Calculated properties

Q: What does r2SCAN give for Y₂CoRhGa₄ [Amm2, orthorhombic]?
A: The Y 4d PDOS at EF (states/eV/Y atom) is 0.74, the Co 3d PDOS at EF (states/eV/Co atom) is 1.24, the Rh 4d PDOS at EF (states/eV/Rh atom) is 0.44, the Ga 4s PDOS at EF (states/eV/Ga atom) is 0.044 and the Ga 4p PDOS at EF (states/eV/Ga atom) is 0.38.

Task: estimate the r2SCAN result for FeNiPd [I4mm].
Answer: ε2^inter(3 eV) 12 and ε2^inter(5 eV) 5.4

Q: What does HSE06 give for CaTc₂F₁₁ [I4/mcm, tetragonal]?
A: The calculated Eg (direct) is 0.61 eV.

Task: estimate the r2SCAN result for La3Ni2Pt13 [P6/mmm].
Answer: electron occupation of the 5d subshell per lanthanum atom 2.0, band center ε_5d − EF of occupied La states -3.36 eV, electron occupation of the 4f subshell per lanthanum atom 0.2, band center ε_4f − EF of occupied La states -2.15 eV, electron occupation of the 3d subshell per nickel atom 8.8 and band center ε_3d − EF of occupied Ni states -1.66 eV

Q: What does r2SCAN give for Ti5WRu6 [Immm]?
A: The calculated SOC-corrected band gap is 0.00 eV.

Q: What does HSE06 give for C₁₆H₁₂N₂O₄S [P-1, triclinic]?
A: The calculated Eg (direct) is 3.53 eV and the calculated SOC-corrected band gap is 3.29 eV.

Q: What does r2SCAN+rVV10 give for Ba₃Pd₄Sb₄ [C2/m, monoclinic]?
A: The electron occupation of the 5p subshell per antimony atom is 4.0 and the band center ε_5p − EF of occupied Sb states is -2.72 eV.

Task: estimate the r2SCAN result for Au₂Zn₂Sn [P4/mbm, tetragonal].
Answer: Au 5d PDOS at EF (states/eV/Au atom) 0.079, Zn 3d PDOS at EF (states/eV/Zn atom) 0.007, Sn 5s PDOS at EF (states/eV/Sn atom) 0.068 and Sn 5p PDOS at EF (states/eV/Sn atom) 0.51

Q: What does HSE06 give for NaN2HO6 [C2/c]?
A: The calculated energy band gap is 5.47 eV.

Task: estimate the r2SCAN+rVV10 result for Cs₂Cu₂USe₄ [C2/m, monoclinic].
Answer: electron mass parallel to the b-axis 3.9 m_e and me* at 6° from the (100) plane normal 26 m_e

Task: estimate the r2SCAN result for Sc4C2P [Cmcm].
Answer: C44 76.9 GPa, C55 92.2 GPa and C66 102 GPa

Task: estimate the r2SCAN result for Pt₂AuTe₃ [P-3m1, trigonal].
Answer: perceptual lightness L* 83, CIELAB a* 1, CIE 1976 b* coordinate 0.00 and C* value in CIELAB color space 1

Task: estimate the r2SCAN+rVV10 result for TlPbHgCl₅ [C2/c, monoclinic].
Answer: electron occupation of the 6s subshell per thallium atom 2.0, mean energy of the filled thallium 6s states measured from the valence band edge -2.97 eV, electron occupation of the 6p subshell per thallium atom 0.7, electron occupation of the 6s subshell per lead atom 2.0, mean energy of the filled lead 6s states measured from the valence band edge -5.83 eV and electron occupation of the 6p subshell per lead atom 1.2

Q: What does r2SCAN+rVV10 give for PON3H6 [P21/c]?
A: The P-site Vzz is -1.28 ×10²¹ V/m², the η of the EFG at P is 0.30, the O-site Vzz is 8.09 ×10²¹ V/m², the η of the EFG at O is 0.22, the O quadrupolar coupling constant CQ (absolute value) is 5.01 MHz and the highest zero-field quadrupole resonance frequency of the O nuclei is 1.49 MHz.

Task: estimate the r2SCAN result for Ca₂MnAs₂ [Ibam, orthorhombic].
Answer: density of states effective mass for electrons 0.80 m_e, conduction-band effective DOS at 300 K 1.8e+19 per cm³, energy separation to the next conduction band of the same spin 0.02 eV, hole mass 1.3 m_e, valence-band density-of-states effective mass 2.1 m_e and valence band effective density of states Nv at 300 K 7.4e+19 per cm³

Task: estimate the r2SCAN+rVV10 result for CdAtBr [P21/m].
Answer: valence-band density-of-states effective mass 1.3 m_e, valence band effective density of states Nv at 300 K 3.9e+19 per cm³ and splitting of the top two valence bands 0.32 eV

Q: What does r2SCAN give for Mg2Ti4CN [P-3m1]?
A: The electron occupation of the 3d subshell per titanium atom is 2.8, the band center ε_3d − EF of occupied Ti states is -2.00 eV, the electron occupation of the 2p subshell per carbon atom is 3.4, the band center ε_2p − EF of occupied C states is -3.49 eV, the electron occupation of the 2p subshell per nitrogen atom is 4.2 and the band center ε_2p − EF of occupied N states is -5.57 eV.

Q: What does r2SCAN give for MoPd₉Au₂ [P4/mmm, tetragonal]?
A: The formation energy per atom is -0.07 eV/atom.

Task: estimate the r2SCAN result for SrNi2Cu4 [I4/mmm].
Answer: reflectance at a wavelength of 450 nm 53 %, reflectance at a wavelength of 550 nm 57 %, reflectance at a wavelength of 633 nm 59 % and reflectance at a wavelength of 650 nm 59 %

Q: What does r2SCAN+rVV10 give for Sr₂CaPd₃Sb₄ [P-4m2, tetragonal]?
A: The Sr 4d PDOS at EF (states/eV/Sr atom) is 0.22, the Ca 3d PDOS at EF (states/eV/Ca atom) is 0.35, the Pd 4d PDOS at EF (states/eV/Pd atom) is 0.43, the Sb 5s PDOS at EF (states/eV/Sb atom) is 0.046 and the Sb 5p PDOS at EF (states/eV/Sb atom) is 0.55.

Task: estimate the r2SCAN result for Ta₄MoCr [P4/mmm, tetragonal].
Answer: volume-normalised absorption cross-section of a small spherical particle in water over 400–700 nm 11 μm²/μm³ and volume-normalised absorption cross-section of a small spherical particle in water over 700–1350 nm 5.2 μm²/μm³

Task: estimate the r2SCAN result for Y₂Ta₃Ge₄ [P2₁/c, monoclinic].
Answer: Fermi-level density of states 0.43 per eV per atom

Task: estimate the r2SCAN+rVV10 shifted to the HSE06 gap result for Cs₂AuBr₅ [I4mm, tetragonal].
Answer: calculated optical absorption onset relative to Eg 0.24 eV, direct-transition absorption onset at α = 10 × 10⁴ cm⁻¹ 1.76 eV, optical absorption coefficient for vertical transitions at a wavelength of 589 nm 42 per μm and limiting efficiency of a 0.5-micrometre-thick solar cell based on the direct absorption spectrum 23.1 %

Task: estimate the r2SCAN result for BaMgPF [P4/nmm].
Answer: electron effective mass in the ab plane 0.48 m_e and me* along c 0.80 m_e